Calculated properties

Y3P2Se (P-3m1) / r²SCAN (remark: metallic, and in good metals electrons carry most of the heat) / Pugh's ratio B/G 1.45 / longitudinal sound velocity 5.87 km s⁻¹ / transverse sound velocity 3.52 km s⁻¹ / mean sound velocity vm 3.89 km s⁻¹ / Debye characteristic temperature 406 K / κL,min 0.88 W m⁻¹ K⁻¹
Bi2 I1 Nd1 O4 (P4/mmm) / r²SCAN / Pugh's ratio B/G 1.82 / longitudinal sound velocity 3.84 km s⁻¹ / transverse sound velocity 2.16 km s⁻¹ / mean sound velocity vm 2.40 km s⁻¹ / Debye characteristic temperature 267 K / κL,min 0.63 W m⁻¹ K⁻¹
Ge2 Ir1 La1 Ru1 (I-4m2) / r²SCAN (remark: metallic, and in good metals electrons carry most of the heat) / Pugh's ratio B/G 1.69 / longitudinal sound velocity 4.85 km s⁻¹ / transverse sound velocity 2.79 km s⁻¹ / mean sound velocity vm 3.10 km s⁻¹ / Debye characteristic temperature 348 K / κL,min 0.82 W m⁻¹ K⁻¹
Mn3 Ni1 P4 (Pm) / r²SCAN (remark: metallic, and in good metals electrons carry most of the heat) / Pugh's ratio B/G 1.03 / longitudinal sound velocity 6.60 km s⁻¹ / transverse sound velocity 4.29 km s⁻¹ / mean sound velocity vm 4.71 km s⁻¹ / Debye characteristic temperature 609 K / κL,min 1.6 W m⁻¹ K⁻¹
C2H18N8O8P2 (P-1) / r²SCAN+rVV10 / Pugh's ratio B/G 1.76 / longitudinal sound velocity 4.33 km s⁻¹ / transverse sound velocity 2.46 km s⁻¹ / mean sound velocity vm 2.74 km s⁻¹ / Debye characteristic temperature 400 K / κL,min 1.2 W m⁻¹ K⁻¹
As1 Ti2 (I4/mmm) / r²SCAN (remark: metallic, and in good metals electrons carry most of the heat) / Pugh's ratio B/G 2.17 / longitudinal sound velocity 6.25 km s⁻¹ / transverse sound velocity 3.34 km s⁻¹ / mean sound velocity vm 3.73 km s⁻¹ / Debye characteristic temperature 441 K / κL,min 1.1 W m⁻¹ K⁻¹
Al4 Au4 Pd5 (I4/m) / r²SCAN (remark: metallic, and in good metals electrons carry most of the heat) / Pugh's ratio B/G 4.62 / longitudinal sound velocity 4.14 km s⁻¹ / transverse sound velocity 1.70 km s⁻¹ / mean sound velocity vm 1.92 km s⁻¹ / Debye characteristic temperature 231 K / κL,min 0.68 W m⁻¹ K⁻¹
CoIr4Ga5 (P4/mmm) / r²SCAN (remark: metallic, and in good metals electrons carry most of the heat) / Pugh's ratio B/G 2.76 / longitudinal sound velocity 4.85 km s⁻¹ / transverse sound velocity 2.40 km s⁻¹ / mean sound velocity vm 2.69 km s⁻¹ / Debye characteristic temperature 337 K / κL,min 0.95 W m⁻¹ K⁻¹
B2 F8 V1 (C2/c) / r²SCAN+U / Pugh's ratio B/G 1.52 / longitudinal sound velocity 3.35 km s⁻¹ / transverse sound velocity 1.98 km s⁻¹ / mean sound velocity vm 2.19 km s⁻¹ / Debye characteristic temperature 271 K / κL,min 0.70 W m⁻¹ K⁻¹
Fe1 Ge1 Ru1 V1 (F-43m) / r²SCAN (remark: metallic, and in good metals electrons carry most of the heat) / Pugh's ratio B/G 2.77 / longitudinal sound velocity 5.88 km s⁻¹ / transverse sound velocity 2.90 km s⁻¹ / mean sound velocity vm 3.26 km s⁻¹ / Debye characteristic temperature 414 K / κL,min 1.2 W m⁻¹ K⁻¹
In2 Ir1 La4 (C2/m) / r²SCAN (remark: metallic, and in good metals electrons carry most of the heat) / Pugh's ratio B/G 3.11 / longitudinal sound velocity 3.00 km s⁻¹ / transverse sound velocity 1.42 km s⁻¹ / mean sound velocity vm 1.60 km s⁻¹ / Debye characteristic temperature 151 K / κL,min 0.32 W m⁻¹ K⁻¹
Na4ZnP6O18·6H2O (P-1) / r²SCAN / Pugh's ratio B/G 1.83 / longitudinal sound velocity 4.88 km s⁻¹ / transverse sound velocity 2.74 km s⁻¹ / mean sound velocity vm 3.05 km s⁻¹ / Debye characteristic temperature 407 K / κL,min 1.2 W m⁻¹ K⁻¹
B3 Ba3 Fe1 O9 (R-3) / r²SCAN+U / Pugh's ratio B/G 2.06 / longitudinal sound velocity 5.51 km s⁻¹ / transverse sound velocity 2.99 km s⁻¹ / mean sound velocity vm 3.34 km s⁻¹ / Debye characteristic temperature 419 K / κL,min 1.1 W m⁻¹ K⁻¹
Mo2 Nb1 Se2 Te4 (R3m) / r²SCAN+rVV10 (remark: metallic, and in good metals electrons carry most of the heat) / Pugh's ratio B/G 1.49 / longitudinal sound velocity 3.26 km s⁻¹ / transverse sound velocity 1.94 km s⁻¹ / mean sound velocity vm 2.15 km s⁻¹ / Debye characteristic temperature 220 K / κL,min 0.47 W m⁻¹ K⁻¹
Gd3 P4 Pd7 (C2/m) / r²SCAN (remark: metallic, and in good metals electrons carry most of the heat) / Pugh's ratio B/G 2.57 / longitudinal sound velocity 4.73 km s⁻¹ / transverse sound velocity 2.40 km s⁻¹ / mean sound velocity vm 2.69 km s⁻¹ / Debye characteristic temperature 312 K / κL,min 0.81 W m⁻¹ K⁻¹
Cr1 Mn1 Zr1 (Imma) / r²SCAN (remark: metallic, and in good metals electrons carry most of the heat) / Pugh's ratio B/G 1.23 / longitudinal sound velocity 5.17 km s⁻¹ / transverse sound velocity 3.23 km s⁻¹ / mean sound velocity vm 3.56 km s⁻¹ / Debye characteristic temperature 416 K / κL,min 1.0 W m⁻¹ K⁻¹
B24 Ca3 La1 (Cmmm) / r²SCAN (remark: metallic, and in good metals electrons carry most of the heat) / Pugh's ratio B/G 1.55 / longitudinal sound velocity 9.97 km s⁻¹ / transverse sound velocity 5.87 km s⁻¹ / mean sound velocity vm 6.50 km s⁻¹ / Debye characteristic temperature 895 K / κL,min 2.6 W m⁻¹ K⁻¹
ordered LaSb0.8As0.2 (I4/mmm) / r²SCAN+rVV10 (remark: metallic, and in good metals electrons carry most of the heat) / Pugh's ratio B/G 1.69 / longitudinal sound velocity 4.14 km s⁻¹ / transverse sound velocity 2.38 km s⁻¹ / mean sound velocity vm 2.64 km s⁻¹ / Debye characteristic temperature 244 K / κL,min 0.47 W m⁻¹ K⁻¹
Ga1 Pt1 U1 (P-62m) / r²SCAN (remark: metallic, and in good metals electrons carry most of the heat) / Pugh's ratio B/G 2.49 / longitudinal sound velocity 3.72 km s⁻¹ / transverse sound velocity 1.90 km s⁻¹ / mean sound velocity vm 2.13 km s⁻¹ / Debye characteristic temperature 234 K / κL,min 0.57 W m⁻¹ K⁻¹
Ca3 Ga2 Pt4 (C2/m) / r²SCAN (remark: metallic, and in good metals electrons carry most of the heat) / Pugh's ratio B/G 2.71 / longitudinal sound velocity 3.79 km s⁻¹ / transverse sound velocity 1.89 km s⁻¹ / mean sound velocity vm 2.12 km s⁻¹ / Debye characteristic temperature 228 K / κL,min 0.55 W m⁻¹ K⁻¹
Cs3Tl2Cl9 (cesium nonachlorodithallate(III)) (R-3c) / r²SCAN+rVV10 / Pugh's ratio B/G 1.93 / longitudinal sound velocity 2.65 km s⁻¹ / transverse sound velocity 1.47 km s⁻¹ / mean sound velocity vm 1.63 km s⁻¹ / Debye characteristic temperature 156 K / κL,min 0.32 W m⁻¹ K⁻¹
CuScSn2S5 (Cmc21) / r²SCAN / Pugh's ratio B/G 1.94 / longitudinal sound velocity 4.57 km s⁻¹ / transverse sound velocity 2.52 km s⁻¹ / mean sound velocity vm 2.81 km s⁻¹ / Debye characteristic temperature 297 K / κL,min 0.67 W m⁻¹ K⁻¹
Ca4Ag2Zn (R-3m) / r²SCAN (remark: metallic, and in good metals electrons carry most of the heat) / Pugh's ratio B/G 2.63 / longitudinal sound velocity 3.54 km s⁻¹ / transverse sound velocity 1.78 km s⁻¹ / mean sound velocity vm 1.99 km s⁻¹ / Debye characteristic temperature 195 K / κL,min 0.43 W m⁻¹ K⁻¹
C14H11Br2N (P21) / r²SCAN+rVV10 / Pugh's ratio B/G 2.76 / longitudinal sound velocity 2.97 km s⁻¹ / transverse sound velocity 1.47 km s⁻¹ / mean sound velocity vm 1.65 km s⁻¹ / Debye characteristic temperature 224 K / κL,min 0.68 W m⁻¹ K⁻¹